Compound	Symmetry	Case	Theory	Result
In₂AlP₃	I4̄m2, no. 119	-	r2SCAN+rVV10	phonon thermal conductivity κph in the direction where it is highest, from the Boltzmann equation with r2SCAN at 300 K 38.56 W/(m K)
CaZn₇O₈	P3m1, no. 156	-	DFT-r2SCAN	phonon thermal conductivity κph in the direction where it is highest, from the Boltzmann equation with r2SCAN at 300 K 13.64 W/(m K)
orthorhombic Cu₂CdGeS₄	-	-	DFT-r2SCAN	phonon thermal conductivity κph in the direction where it is highest, from the Boltzmann equation with r2SCAN at 300 K 4.89 W/(m K)
Ag2ZnSiS4	I-4	temperature: 300	DFT-r2SCAN	phonon thermal conductivity κph in the direction where it is highest, from the Boltzmann equation with r2SCAN at 300 K 0.79 W/(m K); mean κ_lat at 300 K with no phonon–isotope scattering (r2SCAN phonon BTE) 0.73 W/(m K); 4ph scattering rate Γ_4ph normalised by the total rate for heat-carrying modes at 300 K (BTE with r2SCAN force constants) 32.6 %; cutoff MFP giving half of the total lattice thermal conductivity at 300 K by the BTE with the r2SCAN meta-GGA 9.3 nm; phononic thermal conductivity κph parallel to the crystallographic a axis at 300 K from the BTE at the r2SCAN level 0.79 W/(m K); κL along b at 300 K (r2SCAN, phonon BTE) 0.79 W/(m K)